First-principles data

With LDA, we obtain for TiCr3O6 [R3] a density of states within about 0.2 eV of the Fermi energy of 0.418 states/eV per atom, a DOS spin polarization near E_F of -91.24 % and a largest on-site spin moment of 2.950 μB.